According to PBEsol ΔSCF on HSE06 geometries, a Si atom (bonded to 2 O at 1.65 Å, 1 Si at 2.30 Å and 1 Ge at 2.39 Å; 0.6 Å into the amorphous SiO2 from the interface) in a stack of SiO2 on (001)-oriented Si0.5Ge0.5 strained to match the silicon lattice (remark: atoms' shifts narrowly missed their lab check; one small model of the interface; the alloy is an ordered stand-in; the frozen core made Si's shifts 12% too large in test molecules; includes this model's interface dipole) has a Si 2p chemical shift from the average binding energy in the bulk-like region of the Si0.5Ge0.5 of 1.59 eV, a Si 2p core-level shift in the initial-state approximation, referenced to the mean line inside the Si0.5Ge0.5 of 0.84 eV and a Si 2p binding-energy shift due to final-state effects (reference: average line inside the Si0.5Ge0.5) of 0.75 eV.